Calculated properties

crystal; symmetry; case; functional; remark; ordinary R_H at 295 K (H ∥ a, low-field limit, negative if electron-like) [×10⁻¹⁰ m³/C]; 295 K ordinary Hall coeff. (low field, B along b, − for electrons, + for holes) [×10⁻¹⁰ m³/C]; ordinary weak-field Hall coefficient at 295 K with the field along the c axis (negative for electron-like carriers) [×10⁻¹⁰ m³/C]; ordinary ⟨R_H⟩ (295 K, B → 0, orientation average) [×10⁻¹⁰ m³/C]
CaPdIn4; Cmcm; r2SCAN structure, axes a < c < b; r2SCAN + SOC + Boltzmann transport with a constant mean free path; the same calculation in r2SCAN missed its lab check; 2.46; 0.309; 2.88; 1.88